First-principles data

Calculations on 15R-carborundum (R3m) (+0.8% uniaxial strain along [11-20]) with HSE06 yield an a of 3.076 Å, a unit cell dimension c of 37.68 Å, a density ρ of 3.220 g/cm^3, an average nearest-neighbor distance of 1.882 Å, a shortest bond length from C to its first coordination sphere of 1.881 Å and a longest C bond length in the first coordination shell of 1.891 Å. Measurements on unstrained SiC (15R, R3m) find a = 3.08, c = 37.801 Å and a density of 3.21 g/cm³.

With PBEsol, we obtain for BaSr5Mg2Ag4 (I4/mmm) an a of 5.552 Å, a unit cell dimension c of 24.23 Å, a density ρ of 4.693 g/cm^3 and an average nearest-neighbor distance of 3.367 Å.